When tetragonal SnZn<sub>2</sub>Te<sub>3</sub> (space group I4/mmm, No. 139) is calculated with DFT (PBE), the volume is 26.8 Å^3/atom. We ran DFT (PBEsol) on tetragonal PbCaHf<sub>2</sub>O<sub>6</sub> (space group P4/mmm, No. 123) (remark: without LO-TO splitting) and found that its top zone-centre optical mode is 844 cm-1. We ran DFT (PBE) on tetragonal PtAu (space group P4/mmm, No. 123) (+1% biaxial strain in (110), no Poisson relaxation) and found that its calculated energy band gap is 0.00 eV. Measurements on unstrained Au0.5Pt0.5 (alloy) find a band gap of 0 eV (metallic, no gap). When monoclinic CrTiCN (space group Cm, No. 8) ((001) biaxial strain, ε = +1%) is calculated with MACE-MPA-0 (machine-learned potential), the volume is 8.9 Å^3/atom. When Ca3Au3SbPAs (space group P-6) is calculated with DFT (PBEsol), the volume is 20.9 Å^3/atom. When trigonal Ca<sub>2</sub>NH (calcium nitride hydride) (space group P-3m1, No. 164) (shear strain of +1.5% between the [11-20] and [1-100] directions) is calculated with PET-OMAD-S (machine-learned potential), the min. optical phonon freq. at Γ (imag. as negative) is 179.0 cm-1. We ran PET-OMat-S+D3(BJ) (machine-learned potential) on monoclinic CaCH<sub>2</sub>O<sub>3</sub>Cl (space group C2/m, No. 12) ((001) biaxial strain, ε = -1.5%) and found that its total energy per atom referenced to zero strain is 2.464 meV per atom and its mean in-plane stress (negative in compression) is -2.281 GPa. We ran WC on tetragonal ordered PbS<sub>0.5</sub>Te<sub>0.5</sub> (space group P4/mmm, No. 123) (remark: doubtful: the gap is so narrow that the bands may be crossed or inverted) and found that its calculated energy band gap is 0.04 eV.